We ran r²SCAN on neutral O_i in trigonal MoPd2Au2 (space group P-3m1) (35-atom supercell) and found that its DOS within ~0.4 eV of EF is 0.649 states/eV per atom.

We ran r²SCAN on Mg2PdGa3 (space group P63/mmc) (remark: doubtful) and found that its DOS within ~0.4 eV of EF is 0.258 states/eV per atom.

When a two-dimensional structure of monoclinic TaMoS2Se2 (space group P2/m) (number of layers: 2) is calculated with r²SCAN, the DOS within ~0.2 eV of EF is 0.482 states/eV per atom.

We ran PBEsol+DMFT on neutral v_Mn in tetragonal MnCo2Ga4 (space group P4/mmm) (28-atom supercell) and found that its max. long-lived d moment (PM state) is 2.404 μB and its instantaneous d-shell moment (maximum over sites) is 2.873 μB.

We ran r²SCAN on orthorhombic Ag2S(001) (space group P212121) (10.6-Å-thick slab) and found that its specific surface energy is 0.45 J/m2.

We ran r²SCAN on MgZnCd4S2Se4 (space group Cm) and found that its average electron effective mass is 0.14 m_0.

When monoclinic ordered Ge0.75Si0.25C(010) (space group Cm) (13.0-Å-thick slab) is calculated with DFT-LDA, the calculated Eg is 0.00 eV.

When Br substituting for O (site 2 of 4) in InCuGa2O4 (space group P-1) (1 in 16) is calculated with PBEsol+DMFT, the max. long-lived d moment (PM state) is 0.011 μB and the instantaneous d-shell moment (maximum over sites) is 0.345 μB.